Computed values

aq. HO₂⁻ oxidation of Ge(SiH₃)(OH)F-SiH₃ (Ge-Si bond, cluster model for SiGe), extra explicit H2O: 3, etchant: 1 mol/L, reaction type: multistep oxidation
functional: LC-ωPBE-D3(BJ)/SMD//B3LYP-D4
remark: this method missed its lab check
Gibbs energy of the reactant complex relative to the separated reactants (25 °C): -1.1 kJ/mol
Gibbs energy of the first intermediate relative to the separated reactants (with the bond whole, 25 °C): 1.0 kJ/mol
Gibbs energy of the second intermediate relative to the separated reactants (with the bond broken and nothing in its place, 25 °C): -1.7 kJ/mol
Gibbs energy of the third transition state relative to the separated reactants (Ge-O forms, O-O breaks and H transfer, 25 °C): 42.1 kJ/mol
Gibbs energy of the product complex relative to the separated reactants (25 °C): -483.0 kJ/mol

bare (111)-oriented Ir, band of the C-H stretch of CH3 bonded to N (the lower in wavenumber of 2 such; 3 modes per cell) at the reacting site after the step Hf(NMe2)4 → Hf(NMe2)3* + NMe2*, simulation cell of 1.0 nm²
functional: rev-vdW-DF2
remark: such values missed their lab check in r2SCAN+rVV10; the product may have lower forms
harmonic wavenumber (intensity-weighted mean): 2802 cm-1

interstitial H at the Σ3 (112)[1-10] symmetric tilt grain boundary in diamond-cubic Si, defect charge -1, 1 atom per 1.45 nm² of GB plane
functional: DD-PBE0
remark: not checked against measurements; no finite-size charge correction
segregation energy from an interstitial site in bulk Si (negative if bound) (most stable site): -0.63 eV

zinc blende GaAs (F4̄3m), arsenic-site carbon adjacent to gallium on the arsenic site, charge -1, Cs symmetry, local vibrational mode: the highest of 3
functional: DFT-r2SCAN
remark: the structure may be metastable in r2SCAN; a nearby empty level may soften the modes too much; may depend on the cell's size and k-points
harmonic wavenumber: 587 cm-1
harmonic wavenumber (¹³C in place of ¹²C at the defect's C): 566 cm-1